Computed values

r2SCAN+SOC predicts that Sc4SeS3 (Cmmm, orthorhombic) has a density of states within about 0.4 eV of the Fermi energy of 0.480 states/eV per atom.
DFT (r2SCAN) gives a neutral B interstitial in PdAu3Cu2In3 (P-62m) (27-atom cell) a maximum atomic displacement in the host lattice of 0.475 Å.
DFT (r2SCAN) predicts that Ru_Rh in Mn3Rh2Se8 (C2/m, monoclinic) (1-in-4 replacement) (remark: not the ground state; doubtful) has a density of states within about 0.4 eV of the Fermi energy of 0.300 states/eV per atom, a spin polarisation near the Fermi level of 62.51 %, a total spin magnetic moment of the cell of 21 μ_B and a maximum site-projected spin moment of 4.463 μ_B.
DFT (LDA) predicts that NbV3O10 (Pm, monoclinic) has a theoretical band-gap energy of 1.6 eV.
hybrid DFT (HSE06) gives W_Ta in Ta2Co (I4/mcm, tetragonal) (1-in-16 replacement) a substitution energy of 0.5 eV.
optB88-vdW predicts that the (110) facet of NiMoO4 (Cmcm, orthorhombic) (14.1 Å slab) (remark: doubtful) has an ionization energy of 5.2 eV.
r2SCANh gives neutral Li_i in Cu2MnSiSe4 (I-42m, tetragonal) (calculated in a cell of 32 atoms) (remark: doubtful: the moment doesn't fit the electron count, so bands are partly filled on this k-mesh) a theoretical largest eigenvalue gap in the neighborhood of the Fermi level of 1.124 eV, a theoretical E_LUMO − E_HOMO of 0.000 eV, a total spin magnetic moment of the cell of 19.25 μ_B and a maximum site-projected spin moment of 4.400 μ_B.
hybrid DFT (HSE06) predicts that a slab cut parallel to the (10-11) plane of ZrB2 (slab thickness of about 13 Å) has an electron work function of 4.1 eV.